Simulation summary

crystal & space group & functional & film extinction coefficient at 248 nm & film refractive index at 248 nm \\
\hline
orthorhombic perovskite CaMnO$_{3}$ & - & r2SCAN+U+rVV10 with the gap of HSE06, with independent particles & 1.66 & 2.40 \\
MnVO4 & Cmcm & r2SCAN with the gap of HSE06, with independent particles & 0.37 & 2.74 \\
HfNb$_{2}$C$_{2}$ & R$\bar{3}$m & r2SCAN, with independent particles & 2.41 & 2.48 \\
Ti$_{6}$ON & P$\bar{3}$1c & r2SCAN, with independent particles & 2.45 & 1.70 \\
Ni$_{3}$AlO$_{6}$ & P$\bar{3}$m1 & r2SCAN, with independent particles & 1.34 & 1.83 \\
Mn3Ir5 & Cmmm & r2SCAN, with independent particles & 2.92 & 1.30 \\
double perovskite Mn$_{2}$CrSbO$_{6}$ & - & r2SCAN+U with the gap of HSE06, with independent particles & 0.23 & 2.49 \\
Tb$_{7}$MnBr$_{12}$ & R$\bar{3}$ & r2SCAN with the gap of HSE06, with independent particles & 0.46 & 1.96 \\